Computed values

Sr3In2Ga2 (space group C2/m, #12)
functional: DFT-r2SCAN
reflectivity for light of wavelength 450 nm: 51 %
reflectivity for light of wavelength 550 nm: 52 %
reflectivity for light of wavelength 633 nm: 53 %
reflectivity for light of wavelength 650 nm: 54 %

Fr3P (space group P63/mmc)
functional: r²SCAN+rVV10
reflectivity for light of wavelength 450 nm: 29 %
reflectivity for light of wavelength 550 nm: 28 %
reflectivity for light of wavelength 633 nm: 24 %
reflectivity for light of wavelength 650 nm: 24 %

Cu5AgAu6 (space group Immm)
functional: DFT-r2SCAN
reflectivity for light of wavelength 450 nm: 49 %
reflectivity for light of wavelength 550 nm: 63 %
reflectivity for light of wavelength 633 nm: 72 %
reflectivity for light of wavelength 650 nm: 76 %

Sc2Rh5SnB2 (space group P4/mbm)
functional: DFT-r2SCAN
reflectivity for light of wavelength 450 nm: 43 %
reflectivity for light of wavelength 550 nm: 51 %
reflectivity for light of wavelength 633 nm: 49 %
reflectivity for light of wavelength 650 nm: 49 %

Ir2SnSb (space group Pmc21, #26)
functional: DFT-r2SCAN
reflectivity for light of wavelength 450 nm: 45 %
reflectivity for light of wavelength 550 nm: 50 %
reflectivity for light of wavelength 633 nm: 52 %
reflectivity for light of wavelength 650 nm: 53 %

RuCuZn2 (space group Fm-3m, #225)
functional: DFT-r2SCAN
reflectivity for light of wavelength 450 nm: 48 %
reflectivity for light of wavelength 550 nm: 48 %
reflectivity for light of wavelength 633 nm: 53 %
reflectivity for light of wavelength 650 nm: 55 %

InGa4Al (space group C2/m)
functional: DFT-r2SCAN
reflectivity for light of wavelength 450 nm: 87 %
reflectivity for light of wavelength 550 nm: 86 %
reflectivity for light of wavelength 633 nm: 84 %
reflectivity for light of wavelength 650 nm: 84 %

DyAuGe (space group P63mc, #186)
functional: DFT-r2SCAN
reflectivity for light of wavelength 450 nm: 60 %
reflectivity for light of wavelength 550 nm: 63 %
reflectivity for light of wavelength 633 nm: 58 %
reflectivity for light of wavelength 650 nm: 57 %

HfZr5Rh6 (space group C2/m, #12)
functional: DFT-r2SCAN
reflectivity for light of wavelength 450 nm: 43 %
reflectivity for light of wavelength 550 nm: 50 %
reflectivity for light of wavelength 633 nm: 54 %
reflectivity for light of wavelength 650 nm: 55 %

Zr3Pd2Zn (space group P4mm, #99)
functional: DFT-r2SCAN
reflectivity for light of wavelength 450 nm: 54 %
reflectivity for light of wavelength 550 nm: 54 %
reflectivity for light of wavelength 633 nm: 56 %
reflectivity for light of wavelength 650 nm: 57 %

Zr3GaP (space group Cmcm, #63)
functional: DFT-r2SCAN
reflectivity for light of wavelength 450 nm: 44 %
reflectivity for light of wavelength 550 nm: 46 %
reflectivity for light of wavelength 633 nm: 50 %
reflectivity for light of wavelength 650 nm: 51 %

Ba3Au4Zn2In2 (space group P-3m1)
functional: DFT-r2SCAN
reflectivity for light of wavelength 450 nm: 49 %
reflectivity for light of wavelength 550 nm: 53 %
reflectivity for light of wavelength 633 nm: 59 %
reflectivity for light of wavelength 650 nm: 59 %